## Ti4MoRh3 (P4/mmm)
RPA@r2SCAN results
E_f: -0.6 eV atom⁻¹